Within PET-OMat-S (machine-learned potential), the (11-20) surface of TiCrSb2 (space group P-3m1) (6.1 Å film) is found to have an E_surf of 1.15 J/m².

The (11-20) surface of HfZrNbN3 (space group P3m1) (4.8 Å film) was studied in MACE-MPA-0 (machine-learned potential), where its E_surf equals 2.38 J/m².

The (110) surface of NaS2 (space group I-42d) (6.9 Å film) was studied in optB88-vdW (remark: doubtful: it includes the strain energy of another functional's geometry), where its E_surf equals 0.48 J/m².

the wurtzite InP(11-20) surface (space group P63mc) (4.2 Å film) was studied in GGA-PBE, where its E_surf equals 0.44 J/m². Experiment gives InP (F-43m) a surface energy of 0.86 J/m² ((110) face, fracture surface energy).

the cubic HfSn(001) surface (space group P213) (8.4 Å film) was studied in GGA-PBE (remark: doubtful: it includes the strain energy of another functional's geometry), where its E_surf equals 1.18 J/m².

Within GGA-PBEsol, the monoclinic CoPt2Rh(010) surface (space group C2/m) (6.7 Å film) is found to have an E_surf of 2.42 J/m².

The (11-20) surface of CdSiP2 (space group R3m) (5.9 Å film) was studied in revPBE (remark: doubtful: it includes the strain energy of another functional's geometry), where its E_surf equals 0.30 J/m².

Within PET-OMAD-S (machine-learned potential), the monoclinic BiSb3SeTe5(010) surface (space group Cm) (8.5 Å film) is found to have an E_surf of 0.35 J/m².

Within SevenNet-l3i5 (machine-learned potential), the monoclinic Au3Pt(010) surface (space group C2/m) (5.7 Å film) is found to have an E_surf of 1.29 J/m².

The (001) surface of PdSe2 (space group Pa-3) (6.2 Å film) was studied in GGA-PBE, where its E_surf equals 0.18 J/m².

the Pd(110) surface (7.0 Å film) was studied in GGA-PBE, where its E_surf equals 1.59 J/m². Experiment gives Pd (fcc, Fm-3m) a mean surface energy of 2.1 J/m².

Within GGA-PBE, the rhombohedral ordered In0.8Al0.2As(11-20) surface (space group R3m) (4.3 Å film) is found to have an E_surf of 0.37 J/m².

Within LDA, the monoclinic GeSiTi(001) surface (space group C2/c) (4.4 Å film) (remark: doubtful: it includes the strain energy of another functional's geometry) is found to have an E_surf of 1.87 J/m².

the rhombohedral In2O3(0001) surface (9.8 Å film) was studied in GGA-PBE, where its E_surf equals 1.04 J/m².

The (001) surface of rock-salt LuBi (space group Fm-3m) (9.2 Å film) was studied in optB86b-vdW (remark: doubtful: it includes the strain energy of another functional's geometry), where its E_surf equals 0.69 J/m².

Within GGA-PBE, the (100) surface of CuIn2PS2 (space group I-4m2) (6.0 Å film) (remark: doubtful: it includes the strain energy of another functional's geometry) is found to have an E_surf of 0.54 J/m².